Formula, Symmetry, Case, Method, Remark, Site-projected net spin of p character (PAW sphere) [electrons]
quartz (SiO2), No. 154, "defect pair of a Ge dopant on a Si site and a Zr dopant on a Si site, charge -1, spin 1/2, about C1 symmetry, nucleus: O with 2 Si at 1.61 to 1.62 Å, 3.2 Å from the atom with the most spin", hybrid DFT (HSE06), "a lower, rearranged state exists", 0.004
theta-Al2O3, -, "Mg dopant on an Al site, charge 0, spin 1/2, on the Al site with 6 O at a mean 1.93 Å, about C1 symmetry, nucleus: O with 3 Al at 1.76 to 1.90 Å, 2.94 Å from the atom with the most spin", hybrid DFT (HSE06), "HSE06, which gave the structure, may spread the hole too far", 0.033
β-Si3N4, -, "Bi dopant on a Si site, charge -2, spin 1/2, about Cs symmetry, nucleus: N with 3 Si at 1.73 to 1.77 Å, 3.06 Å from the atom with the most spin, mean of 2 alike", hybrid DFT (HSE06), -, 0.014